Within DFT-LDA, Ba2SrCaTi4O12 (Imm2) (remark: doubtful: the cell and its end members may not have kept one structure) is found to have an energy of mixing from BaSrTi2O6 and BaCaTi2O6 in the Cm structure of 1.178 meV/atom.